intermediate in the gas-phase ligand-exchange reaction Ti(CH3)Br3 + Al(CH3)3 → Ti(CH3)2Br2 + Al(CH3)2Br, spin multiplicity 1, containing both the breaking and the forming bonds
functional: ωB97X-D3(BJ)
separation of the aluminum and bromine atoms between which the reaction forms a bond: 2.38 angstrom
Mayer bond index of the Al-Br bond that the reaction creates: 0.67